Simulation summary

CaMo2Si2C (space group P4/mmm, No. 123) by r2SCAN → permittivity at 633 nm (ε1) -0.83, permittivity at 633 nm (ε2) 27
Sr2RhZn3Sn4 (space group P-4m2, No. 115) by r2SCAN → permittivity at 633 nm (ε1) 0.87, permittivity at 633 nm (ε2) 16
InSn2Sb3 (space group I4/mmm, No. 139) by r2SCAN+rVV10 → permittivity at 633 nm (ε1) -29, permittivity at 633 nm (ε2) 29
A15 V3Al by r2SCAN → permittivity at 633 nm (ε1) 4.2, permittivity at 633 nm (ε2) 27
Zr12AuIn3 (space group P4/mmm, No. 123) by r2SCAN → permittivity at 633 nm (ε1) -6.2, permittivity at 633 nm (ε2) 20
BaInAs (space group Pnma, No. 62) by r2SCAN+rVV10 → permittivity at 633 nm (ε1) 15, permittivity at 633 nm (ε2) 14
LaMg10Ag2 (space group Fmmm, No. 69) by r2SCAN → permittivity at 633 nm (ε1) -19, permittivity at 633 nm (ε2) 17
Ba3Fe2AlO9 (space group P-3m1, No. 164) by r2SCAN+U → permittivity at 633 nm (ε1) 1.7, permittivity at 633 nm (ε2) 3.4
Ba2Pd2Bi (space group C2/c, No. 15) by r2SCAN+rVV10 → permittivity at 633 nm (ε1) 3.5, permittivity at 633 nm (ε2) 13
Mg4Zn2Ga5 (space group P2/m, No. 10) by r2SCAN → permittivity at 633 nm (ε1) -35, permittivity at 633 nm (ε2) 21
BaSrMgNbO6 (space group F-43m, No. 216) by r2SCAN → permittivity at 633 nm (ε1) 2.6, permittivity at 633 nm (ε2) 0.14
BaIrSn3 (space group I4mm) by r2SCAN → permittivity at 633 nm (ε1) 0.50, permittivity at 633 nm (ε2) 16
CaPd8Ga4 (space group I4/mmm, No. 139) by r2SCAN → permittivity at 633 nm (ε1) -6.4, permittivity at 633 nm (ε2) 15
MgAu8In2 (space group Immm, No. 71) by r2SCAN → permittivity at 633 nm (ε1) -16, permittivity at 633 nm (ε2) 9.7
Ca2Ag4Zn3Al (space group P-4m2, No. 115) by r2SCAN → permittivity at 633 nm (ε1) -19, permittivity at 633 nm (ε2) 8.5
Pt7ZnSi2 (space group I4/mmm) by r2SCAN → permittivity at 633 nm (ε1) -5.4, permittivity at 633 nm (ε2) 28